Calculations on trigonal BaCaPuO6 (P-31c) with r²SCAN yield a shortest Pu–O distance of 1.96 Å, a shortest Ca–O distance of 2.32 Å and a shortest Ba–O distance of 2.71 Å.
Calculations on tetragonal Sc2FeCo5B2 (P4/mbm) with r²SCAN yield a shortest Co–B distance of 2.07 Å, a shortest Fe–Co distance of 2.47 Å and a shortest Sc–B distance of 2.49 Å.